Computed values

## AuGaO2 [P63/mmc]
r²SCAN results
density: 10.31 g/cm³
energy above competing phases: 3 meV/atom
cohesive energy: 4.32 eV/atom

## Ag3Sn3Ge2P6 [I-43m]
r2SCAN+rVV10 results
formation energy: 0.0 eV per atom

## magnesium polonide [P63/mmc], temperature: 300
Boltzmann equation in PET-MAD, on a structure that the potential relaxed and DFT didn't results
mean width of the phonons, as a share of their frequency, at 300 K by the Boltzmann equation in a learned potential: 9.96 %

## Mg4TiO5 [P2/c]
r2SCAN+U results
remark: the magnetic order is undecided
largest atomic moment: 1.20 μB
magnetisation: 0.00 T

## Ca2Hf2TiSn3O14 [Cc]
MPB, on r2SCAN with the gap of HSE06 results
shortest wavelength at which a waveguide's dispersion is anomalous: 599 nm

## ZnSi2As2Se2 [P-42m]
r2SCAN+rVV10 results
density: 4.60 g/cm³
cohesive energy: 3.61 eV/atom

## Mn3Pt [P63/mmc]
r²SCAN results
bulk modulus: 120 GPa
measured: Mn3Pt (Pm-3m): bulk modulus 111 GPa

## ScTi13N16 [P4/mmm]
r²SCAN results
volume: 10 Å³ per atom

## ordered In0.25Al0.75Sb(11-20) slab [P3m1]
r2SCAN+rVV10 results
ionization energy: 5.1 eV

## Sc3CoGa11 [P4/mmm], spin-orbit: if heavy
r²SCAN results
phonon-limited resistivity at 300 K along the best direction: 14.82 μΩ cm
ratio of the highest to the lowest resistivity by direction: 3.38
phonon-limited resistivity at 77 K by Ziman's formula in r2SCAN, with any correction for spin-orbit coupling: 2.88 μΩ cm
rise of the phonon-limited resistivity with temperature at 300 K in r2SCAN, with any correction for spin-orbit coupling: 0.366 % per K
Drude lifetime of the electrons at 300 K in r2SCAN, with any correction for spin-orbit coupling: 10.5 fs
plasma energy in r2SCAN, with any correction for spin-orbit coupling: 4.90 eV

## wurtzite indium(III) antimonide(10-10) slab
r²SCAN results
surface energy: 0.4 J/m²

## Be12SiB6 [Pmm2]
GGA-PBEsol results
volume: 8 Å³ per atom

## LiSb4Se4S4 [F-43m]
r2SCAN+rVV10, from the Fermi surface results
mean plasma frequency: 2.74 eV

## Tl5TiF9 [Pmc21]
r²SCAN results
formation energy: -2.6 eV per atom

## HgZn2AsI3 [Pmm2]
r2SCAN+rVV10 results
density: 5.66 g/cm³
energy above competing phases: 60 meV/atom
cohesive energy: 2.06 eV/atom

## Ba2LaHg2Zn [P4/mmm]
r²SCAN results
density: 7.39 g/cm³
energy above competing phases: 62 meV/atom
cohesive energy: 2.18 eV/atom
states at Fermi level: 0.68 per eV per atom

## CsGeH3 [R3m]
DD-r2SCANH with spin-orbit coupling results
excess of the least direct gap over the band gap by DD-r2SCANH: 0.00 eV

## Hg3W8Se16(0001) slab [P-3m1]
r2SCAN+rVV10 results
ionization energy: 5.4 eV

## AgMg2InTe4 [I-42m]
r²SCAN results
electronic permittivity by r2SCAN: 6.65

## sodium azide [I4/mcm]
r2SCAN, quasi-harmonic to first order results
mean linear thermal expansion at 300 K by r2SCAN: 51.0 10⁻⁶/K
mean Grüneisen parameter at 300 K by r2SCAN: 2.02
thermal pressure coefficient at 300 K by r2SCAN: 4.70 MPa/K

## GeTe2Se2S6O18F6 [P-1]
HSE06+D3 results
computed band gap: 2.2 eV

## In2GeTe3 [Immm]
r²SCAN results
density: 6.53 g/cm³
energy above competing phases: 134 meV/atom
cohesive energy: 2.83 eV/atom
states at Fermi level: 0.41 per eV per atom

## Na6Ni3Si34 [R-3m], temperature: 300
Boltzmann equation in r2SCAN results
remark: without scattering by electrons; metallic, and in good metals electrons carry most of the heat; the lattice part leaves out scattering by electrons, so may be too high
mean lattice thermal conductivity in r2SCAN at 300 K: 3.99 W/(m K)
lattice thermal conductivity in its worst direction at 300 K by the Boltzmann equation in r2SCAN: 3.71 W/(m K)
ratio of the best direction's lattice thermal conductivity to the worst's at 300 K by the Boltzmann equation in r2SCAN: 1.23

## Cu2GeO3 [Cmc21], temperature: 300
r²SCAN results
lattice thermal conductivity along c at 300 K by the Boltzmann equation in r2SCAN: 4.15 W/(m K)